With PBEsol, we obtain for rhombohedral AsEuISr (R3m) a largest atomic spin magnetic moment of 6.600 μB.

With PBEsol, we obtain for BaSrTiSnO6 (F-43m) (-3% biaxial strain in the (001) plane) a computed Eg of 3.3 eV.